compound & space group & system & method & remark & result \\
\hline
Ta$_2$S & Pbcm, orthorhombic & (101) surface plane, S (out of TaS$_2$) termination above Ta, Ta, a half layer of Ta$_2$S$_2$, Ta, TaS$_2$, Ta, Ta, TaS (out of TaS$_2$) and Ta & DFT-r2SCAN & - & work function φ 4.26 eV \\
NdRh₂Ge₂ & I4/mmm & (101) face, terminated by half a plane of Nd over Rh & DFT-r2SCAN & - & work function φ 3.34 eV \\
3C-silicon carbide & - & interstitial Ru diffusion, q = +2 & DFT-r2SCAN & - & migration barrier for 3D percolation 3.18 eV \\
BaTi$_2$F$_{10}$ & C2/c, monoclinic & substitutional Ho on the Ba site & r2SCAN with HSE06 band edges & further charges may be stable; 4f levels left out & (1+/0) donor level above the valence band 4.47 eV; donor ionization energy (1+/0) 1.73 eV \\
Cu2BeSnS4 & I-42m & Cu vacancy & r2SCAN with HSE06 band edges & - & acceptor ionization energy (0/1-) 0.08 eV; (0/1-) acceptor level below the conduction band 1.07 eV \\
Ta$_3$SiN & Cmcm, orthorhombic & (100) surface plane, Ta$_3$SiN termination above Ta$_3$SiN & DFT-r2SCAN & - & surface energy σ 2.73 J m⁻² \\
Ba$_2$GeO$_4$ (barium orthogermanate) & P2$_1$/c, monoclinic & substitutional Al on the Ge site & r2SCAN with HSE06 band edges & further charges may be stable & no-phonon line energy for electron trapping by the defect in charge state 0 4.43 eV; lattice reorganization energy λ (e⁻ capture, initial q = 0) 1.05 eV; mean phonon energy of the q → q − 1 electron-capture transition with q = 0 46 meV; Huang–Rhys factor S (lower bound, electron capture, q = 0) 22.8; classical barrier for electron capture by multiphonon emission at a center of charge 0 2.72 eV; emission maximum assuming radiative electron capture by a center of charge 0 3.38 eV \\
delta-gallium selenide & P6$_3$mc, hexagonal & substitutional N on the Se site, 2b position, fractional coordinates 1/3, 2/3, 0.61 & r2SCAN+rVV10 with HSE06 band edges & - & no. of unpaired electrons for defect charge 0 1; no. of unpaired electrons for defect charge -1 0.00 \\
In2S3 & I41/amd & self-trapped electron & DFT-r2SCAN & no self-trapped carrier was found & self-trapping energy 0.00 eV \\
cubic Y2O3 & Ia-3 & Zr on Y's site next to a vacancy of Y & PBE0 & the host may rearrange around Zr_Y–v_Y(+1) & (1+/2-) transition level above the valence band 1.93 eV \\
GaAlO$_3$ & R32, rhombohedral & migration of the O vacancy, ion charge: -2, path: the easiest & r2SCAN on a learned potential's paths & - & E$_{mig}$ 1.60 eV \\
Cu2Hg0.5Mn0.5SiSe4 & Pmn21 & random alloy & DFT-r2SCAN & - & average sphere-integrated spin moment magnitude per Mn atom 4.28 μ_B \\